Computed values

| Crystal | Symmetry | Case | Theory | Remark | Result |
|---|---|---|---|---|---|
| monoclinic HfO2 | P21/c | interstitial Hf, net spin 1 μB at charge +3 and 0 μB at charge +2 | DD-r2SCAN | - | trap level E_t − E_v (+3/+2) 4.53 eV; trap depth E_c − E_t (+3/+2) 2.05 eV |
| aqueous cleavage of the Si-O bond of Si(OSi(OH)3)2(OH)-OSi(OH)3 (a cluster model of SiO2) by F⁻ | - | 3 added explicit waters, c(etchant) = 1 mol/L, along the associative path | ωB97M-V/C-PCM//B3LYP-D4 | this method missed its lab check | Gibbs free energy of the reactant complex relative to the separated reactants at 25 °C -12.7 kJ/mol; ΔG_TS1 relative to the sum of the isolated reactants (Si–F bond making, T = 25 °C) 26.8 kJ/mol; Gibbs free energy of the intermediate (adduct) relative to the separated reactants at 25 °C 15.2 kJ/mol; Gibbs free energy of TS2 (Si–O bond cleavage) relative to the separated reactants at 25 °C 45.0 kJ/mol; relative free energy of the product complex (PC) at 25 °C, with the sum of the isolated reactants set to zero 13.3 kJ/mol |
| isolated Pb atom on substrate-free 1H-MoS2 single layer with a same-side S vacancy pair on nearest-neighbour sites of the upper face | - | - | RPBE on r2SCAN+rVV10 geometries | the same calculation in r2SCAN+rVV10 missed its lab check | E_bind at the most favourable binding site, free-atom reference, positive when bound 2.41 eV; saddle-point energy for permeation relative to the free atom 3.83 eV; energy at the most stable site relative to an adatom on the pristine sheet -1.82 eV; relative energy of the pass-through transition state (zero: adatom on pristine sheet) 4.43 eV |
| β-Ga2O3:Ge (C2/m) with [Ge] = 3.2×10²¹ cm⁻³ (8.33% of the Ga sites) | - | periodic array of neutral dopants, site beside 4 O, at the undoped r2SCAN lattice, site symmetry m | r2SCAN meta-GGA | the same calculation in HSE06 missed its lab check; another form is close in energy, and other methods may prefer it | relative shift in the optical (conductivity) effective mass caused by the spin–orbit interaction (undoped host, rigid-band model, matched electron concentration) 0.0 % |
| a-InGaZnO4 (cooling rate 3 K/ps) | - | In atom (bonded to 6 O; 3.42 Å from the defect) at an O vacancy (charge 0; the missing O was bonded to 1 In, 1 Ga and 1 Zn; nearest metals Ga at 1.5 Å, Zn at 1.8 Å, In at 1.8 Å, In at 3.4 Å and Zn at 3.4 Å) | HSE06 on r2SCAN geometries | such values missed their lab check, which had only other elements; a learned potential made the glass | C_Q(¹¹⁵In) 360 MHz |
| TiF4* → TiF3* + F* on Si-terminated C54-TiSi2(111) with 17.6 Ti/nm² preadsorbed | - | simulation cell of 1.36 nm² in the surface plane | r2SCAN+rVV10//rev-vdW-DF2 | the same calculation in rev-vdW-DF2 missed its lab check on clean surfaces' barriers; the program warned about an electronic state; the saddle has no imaginary mode on a rigid slab | E_a from the adsorbed reactant 0.17 eV |
| reaction Mo(PhEt)2* + O* → Mo(cyclo[C(CHCH3)CHCHCHCHCH])(PhEt)* + OH* on Mo(110) precovered with 4.6 O per nm² | - | 1.75 nm² cell, PhEt: ethylbenzene | r2SCAN+rVV10//rev-vdW-DF2 | the same calculation in rev-vdW-DF2 missed its lab check on clean surfaces' barriers | activation energy relative to the separately adsorbed reactants 1.65 eV |
| aqueous-phase attack of the HF2⁻ ion that cleaves the Si–N bond of Si(NHSiH3)(NH2)2-NH2 (a cluster representing silicon nitride) | - | microsolvated by 3 extra waters, 1 mol/L etchant, associative route, not the most favorable path found | PBE0-D3(BJ)/SMD//B3LYP-D4 | this method missed its lab check; ωB97M-V's Si-N barriers are far below those from measured etch rates | free energy of activation ΔG_act (25 °C, max. rise from reactants or any prior minimum) 37.3 kJ/mol |
| Me3Ga on the clean (110) face of InP | - | adsorbed without dissociation, 0.68/nm² | r2SCAN+rVV10 | at best metastable, as a reacted form is lower in r2SCAN+rVV10 | net atoms-in-molecules (Bader) charge on the adsorbate -0.10 e; adsorption-induced vacuum level shift 0.00 eV |
| an isolated pair of neutral Li and B atoms | - | lowest electronic state found | scalar-relativistic r2SCAN | - | HOMO level at 1.2 Å separation -5.02 eV; HOMO level at 1.3 Å separation -4.67 eV; HOMO level at 1.4 Å separation -4.38 eV; HOMO level at 1.5 Å separation -4.16 eV; HOMO level at 1.6 Å separation -3.97 eV; HOMO level at 1.8 Å separation -3.53 eV |
| wurtzite aluminum nitride | - | V_Al-Y_Al associate, net magnetization 2 μB (q = -1), 1 μB (q = -2), metastable geometry for q = -1 | HISS | such values missed their lab check | Franck–Condon shift d_FC in charge state -1, from the geometry of charge state -2 0.88 eV; Huang–Rhys factor for lattice relaxation after the charge-state change -2 → -1, evaluated in charge state -1 16; effective vibrational energy ħΩ of the charge -1 state along the -1/-2 configuration coordinate 47 meV; Franck–Condon shift d_FC in charge state -2, from the geometry of charge state -1 0.92 eV; Huang–Rhys factor for lattice relaxation after the charge-state change -1 → -2, evaluated in charge state -2 16; effective vibrational energy ħΩ of the charge -2 state along the -1/-2 configuration coordinate 50 meV |
| an isolated pair of neutral Na and Cs atoms | - | lowest electronic state found, head-on collision, by centre-of-mass energy | scalar-relativistic MP2 | not checked against measurements | r_min at 1 eV 2.471 Å; r_min at 3 eV 2.113 Å; r_min at 10 eV 1.726 Å; r_min at 30 eV 1.379 Å; r_min at 100 eV 1.023 Å; r_min at 300 eV 0.773 Å |
| β-Ga2O3:Br (C2/m) with [Br] = 3.2×10²¹ cm⁻³ (5.56% of the O sites) | - | periodic array of neutral dopants, site beside 3 Ga (1 of them tetrahedral), at the undoped r2SCAN lattice, no spin-orbit coupling | LAK on r2SCAN geometries | the same calculation in HSE06 missed its lab check; forms that distort the whole host were lower | calculated Δ(E_C − E_V) of the pristine host with the same density n of jellium-compensated electrons -0.023 eV; increase in the absorption threshold energy on adding the same number of electrons to the undoped host in jellium 1.880 eV; optical effective mass m*_opt of the dopant-free host with as many extra electrons and a uniform neutralizing background 0.585 m0; unscreened plasma frequency of the undoped host with the same number of electrons in a jellium background 2.73 eV |
| polar orthorhombic (Pca21) Hf0.5Zr0.5O2 | - | (001) film, -2% biaxial strain, Hf16Zr16O64 SQS cell, homogeneous polarization switching with polar and spacer layers interchanged | r2SCAN+rVV10 | - | V_TS per cation 32.62 Å^3; calculated VBM–CBM gap (at the transition state) 4.85 eV |
| amorphous gallium zinc oxide with an atomic Ga:Zn ratio of 5:1 | - | O atom (bonded to 2 Ga; 3.70 Å from the defect) at an O vacancy (charge +2; the missing O was bonded to 1 Ga and 2 Zn; nearest metals Ga at 2.3 Å, Zn at 2.9 Å, Ga at 2.9 Å, Zn at 2.9 Å and Ga at 3.3 Å) | HSE06 on r2SCAN geometries | such values missed their lab check; a learned potential made the glass | NQCC C_Q for ¹⁷O 5.44 MHz |
| beta-silicon carbide | - | W_Si, chemical potentials referenced to the elemental phases | HSE06 hybrid DFT | a hybrid suits this metal reservoir poorly; not checked against measurements | midgap formation energy 4.03 eV; defect charge state q (E_F at midgap) 2 e; formation energy (charge +2, Fermi level at VBM) 1.80 eV; formation energy (charge +1, Fermi level at VBM) 2.92 eV; formation energy (charge 0, Fermi level at VBM) 4.70 eV |
| one Au atom on free-standing graphene with a 21.8° tilt boundary of pentagons and heptagons | - | where it lands | r2SCAN+rVV10 | the spin state depends on the k-mesh | Hirshfeld magnetic moment of Au 0.50 Bohr magnetons; total magnetization 0 Bohr magnetons |
| the reaction H2O* + O* → 2 OH* on Si-terminated Mo5Si3(110) | - | - | harmonic transition-state theory on RPBE//rev-vdW-DF2 | - | log10(k_f/s⁻¹) at 200 °C, per site at unit coverages 7.7; log10(k_f/s⁻¹) at 300 °C, per site at unit coverages 8.4; log10(k_f/s⁻¹) at 400 °C, per site at unit coverages 8.9; log10 of the reverse rate coefficient in s⁻¹ per surface site at 300 °C, for unit coverages of the reacting species 6.1 |
| Ru(0001), with a quarter layer of O in hcp hollows (2×2) | - | N atom (bonded to 2 C and Si; one of 3 alike) of intact adsorbed SiH(NMe2)3, coverage 0.99 per nm² | r2SCAN+rVV10 | at best metastable, as a reacted form is lower | distance from N to its nearest bonded C neighbour 1.44 Å; largest bonded N–C distance 1.46 Å; d_N-Si 1.70 Å; height relative to the topmost heavy atom of the surface before adsorption 2.3 Å |
| gas-phase reaction Sc(OiPr)3 → Sc(OiPr)2 + OiPr | - | - | r2SCAN-D4//PBE0-D3(BJ) | not checked against measurements | bond dissociation enthalpy at 298 K 456.9 kJ/mol |
| fluorinated rutile TiO2(110) with terminal and bridging F coverages of 5.2 and 5.2 nm⁻² | - | surface Ti atom (bonded to F and 5 O; 1.8 Å below the surface's top heavy atom; one of 6 alike) | r2SCAN on r2SCAN+rVV10 geometries | one of several forms of this termination; the surface is metastable, as it has a lower form | ground-state Bader charge of Ti 2.36 e; net Bader charge of the core-ionized titanium atom, core-hole charge included 2.17 e |
| amorphous In-Ga-Zn oxide (In:Ga:Zn = 1:1:4) | - | Zn atom (with a share of the trapped electrons; neighbours O at 1.91, 1.99 and 2.10 Å; nearest metal Zn at 2.42 Å; 1.83 Å from the defect) at an O vacancy (charge 0; the missing O was bonded to 1 In and 3 Zn; nearest metals Zn at 1.5 Å, Zn at 1.7 Å, Zn at 1.8 Å, In at 2.3 Å and Zn at 3.3 Å) | LAK ΔSCF on r2SCAN geometries | not checked against measurements; a learned potential made the glass | Zn 2p core-level shift (CLS) from the mean Zn binding energy in the pristine film 0.15 eV |
| the gas-phase dissociative electron attachment e⁻ + GeMe3F → GeMe2F + CH3⁻ | - | - | B2GP-PLYP-D3(BJ)//ωB97X-D3(BJ) | not checked against measurements | 0 K thermochemical limit for the reaction 3.48 eV |
| perovskite SrTiO3 with 1 Hf for Ti in 4 formula units | - | (111) film at 0% biaxial strain, space group P1, pseudocubic axes a ≤ b ≤ c | r2SCAN+rVV10 | this method missed its lab check; for one orientation of the dopants; the cell is polar, so this may be a frozen ferroelectric's response; r2SCAN+rVV10 missed a lab check of how strain shifts anatase's soft mode; omits the quantum motion that keeps real SrTiO3 non-polar | frequency of the soft mode polarized along a 85 1/cm; b-axis soft-mode frequency 85 1/cm; soft-mode frequency along the c axis 168 1/cm; soft-mode fraction of the ionic dielectric constant along a 0.31; fraction of the b-axis ionic permittivity due to the soft mode 0.55; fraction of the c-axis ionic permittivity due to the soft mode 0.14 |